Simulation summary

formula & symmetry & theory & real part of the dielectric constant at a wavelength of 633 nm & imaginary permittivity ε″ at 633 nm \\
\hline
Pd6ZnSb & P4/mmm & DFT-r2SCAN & -10 & 32 \\
Ho$_3$Os$_4$Si$_{13}$ & Pm$\bar{3}$n & DFT-r2SCAN & 16 & 19 \\
Mn$_2$Ni$_4$Zn$_3$ & P$\bar{3}$m1 & DFT-r2SCAN & -3.0 & 17 \\
Ca$_2$LaRhPt$_2$Pb$_3$ & Amm2 & DFT-r2SCAN & 1.2 & 20 \\